Calculated properties

clean W(110) surface after addition of 4.7 F/nm², recoil ejection of WF from the surface, kick along the outward normal to the group WF as a whole with ligands that it shared with its neighbours, which has 10 W-W, 1 W-F and 1 F-W bonds to the surface and whose W lies 1.52 Å below the highest atom, 0.85 nm² cell at 0 K, one trajectory after a recoil of 11.75 eV / r2SCAN molecular dynamics / vertical displacement of WF at 16.11 fs: 0.530 Å / vertical displacement of WF at 33.52 fs: 1.05 Å / vertical displacement of WF at 51.32 fs: 1.52 Å / vertical displacement of WF at 74.58 fs: 2.05 Å / vertical displacement of WF at 98.11 fs: 2.50 Å / vertical displacement of WF at 132.54 fs: 3.03 Å